Simulation summary

compound; space group; case; functional; remark; result
BiI3; -; sheet; SCAN; -; EA 4.09 eV
AgScTe2; P4/mmm; at 1 GPa; DFT (LDA); doubtful: it includes the strain energy of another functional's geometry; enthalpy relative to the P4̄m2 phase -129.5 meV atom⁻¹
Pb₃HfTiO₇; I4mm, No. 107; -; DFT (r2SCAN); -; heat of formation -2.41 eV per atom
VSnS₄; P3̄m1, No. 164; under uniaxial strain of +1% in the [11̄00] direction; DFT (LDA); -; "electronic density of states near the Fermi level (within about 0.2 eV) 0.339 states/eV per atom; spin polarisation of the electronic states near the Fermi level 78.45 %; max. atomic spin moment m_s 1.275 μ_B; strain-induced change in total energy 0.891 meV atom⁻¹; uniaxial stress (+ tensile, − compressive) 1.247 GPa"